We ran transition-state theory on r2SCAN+rVV10 on (dimethylamino)trimethylsilane adsorbed on bare Cu(100) (1.01 nm² cell, gas at 10 Pa) and found that its log10 of the equilibrium fractional coverage by the intact molecule, ignoring reactions (250 °C) is -3.8.
We ran ωB97M(2)//PBE0-D3(BJ) on the gas-phase reaction GaMe2(OiPr) + NH3 → GaMe2(NH2) + iPrOH (remark: not checked against measurements) and found that its reaction enthalpy at 298 K is 24.3 kJ/mol.
When the gas-phase dissociative ionization e⁻ + AlBr3(NCMe) → AlBr3⁺ + MeCN + 2 e⁻ (NCMe: acetonitrile) is calculated with B2GP-PLYP-D3(BJ)//ωB97X-D3(BJ) (remark: not checked against measurements), the thermochemical threshold energy at 0 K is 11.63 eV.
When the gas-phase reaction Si(CH3)3(OCH(CH2N(CH3)2)(CH3)) → CH3N(CH3)CH2C(CH3)O + SiH(CH3)3 is calculated with PBE0-D3(BJ) (remark: the same calculation in ωB97M-V missed its lab check on main-group barriers), the activation enthalpy at 298 K (one step) is 277.8 kJ/mol and the activation entropy at 298 K and 1 bar (one step) is -12 J/(mol K).
When the V_Ta–H complex in TaB2 (space group No. 191) (hydrogen with 1 B in its first coordination shell) is calculated with PBEsol on rescaled r2SCAN geometries (remark: not checked against measurements; the real crystal is probably full of vacancies, unlike this ideal one), the binding energy of interstitial H to the vacancy (positive if they attract, without zero-point energy) is 1.15 eV and the binding energy of interstitial H to the vacancy (positive if they attract, with zero-point energy from r2SCAN) is 1.17 eV.
When an isolated neutral K–Fe atom pair (state: lowest found, energy reference: free atoms) is calculated with scalar-relativistic CCSD(T) (remark: not checked against measurements), the interaction energy (1.8 Å apart) is 3.052 eV, the interaction energy (2 Å apart) is 1.543 eV, the interaction energy (2.2 Å apart) is 0.731 eV and the interaction energy (2.4 Å apart) is 0.257 eV.
When an O atom (neighbours Ga at 1.90 Å (which has 4 O), Ga at 2.01 Å (5 O), Ga at 2.08 Å (6 O), In at 2.25 Å (6 O); 3.87 Å from the defect) at interstitial H (charge -1; as H on metal; nearest metals In at 1.9 Å, In at 2.3 Å, In at 2.7 Å, In at 3.2 Å and Ga at 3.4 Å) in amorphous In-Ga oxide (In:Ga = 1:1) is calculated with r2SCAN (remark: not checked against measurements; a learned potential made the glass; usually not the lowest form at this charge; without the cell's charged background, about 0.2 eV higher per unit of positive charge; with the core hole its sign may differ), the initial-state O 1s binding-energy shift (relative to its element's mean in the defect-free film) is 0.17 eV and the initial-state O 1s binding-energy shift (relative to the same atom without the defect) is -0.41 eV.
We ran LAK with a full core hole on r2SCAN geometries on an O atom (neighbours Ga at 1.84 Å (which has 4 O), Zn at 1.91 Å (4 O), Zn at 2.24 Å (4 O), In at 2.27 Å (5 O)) in amorphous InGaZnO4 (defect-free, quenched sample 2, 1 eV broadening, energy scale calibrated to ZnO's measured peak) (remark: such values missed their lab check; a learned potential made the glass) and found that its onset of the O K-edge absorption (where the cross-section reaches 0.25 Mb) is 532.21 eV, its centroid of the O K-edge absorption (over 528 to 548 eV) is 538.36 eV, its peak energy of the O K-edge absorption (1st of 2 peaks) is 534.1 eV and its peak energy of the O K-edge absorption (2nd of 2 peaks) is 536.1 eV.
We ran scalar-relativistic Hartree-Fock on an isolated neutral Ca–Cr atom pair (state: lowest found, energy reference: free atoms) (remark: not checked against measurements) and found that its interaction energy (1.8 Å apart) is 6.229 eV, its interaction energy (2 Å apart) is 3.859 eV, its interaction energy (2.2 Å apart) is 2.432 eV, its interaction energy (2.4 Å apart) is 1.531 eV and its interaction energy (2.6 Å apart) is 0.895 eV.
When interstitial H near the interface of amorphous HfO2 on amorphous SiO2 (3.8 Å into the amorphous HfO2 from interface 1, bonded to 1 O at charge +1, bonded to 3 Hf at charge -1) is calculated with HSE06 (remark: one site in one model; shallow levels aren't counted), the stable charge with the Fermi level at the VBM of amorphous HfO2 is 1 e and the stable charge with the Fermi level at the CBM of amorphous HfO2 is -1 e.
When a Cl atom (bonded to Al) of intact adsorbed AlMe2Cl on amorphous SiO2 with 4.1 Si-CH3 per nm² (coverage 0.69 per nm²) is calculated with r2SCAN ΔSCF on r2SCAN+rVV10 geometries (remark: not checked against measurements; one small patch, and a learned potential made the glass), the core-level Cl 2p3/2 binding-energy shift (relative to Cl bonded to Al in gaseous AlMe2Cl) is -2.09 eV, the initial-state part of the Cl 2p3/2 shift (relative to Cl bonded to Al in gaseous AlMe2Cl) is -1.28 eV and the final-state (screening) part of the Cl 2p3/2 shift (relative to Cl bonded to Al in gaseous AlMe2Cl) is -0.81 eV.
When the gas-phase ion-pair formation e⁻ + V(O)Me → VMe⁺ + O⁻ + e⁻ is calculated with PBE0-D3(BJ)//ωB97X-D3(BJ) (remark: not checked against measurements; a structure keeps a stray imaginary mode), the thermochemical threshold energy at 0 K is 11.61 eV.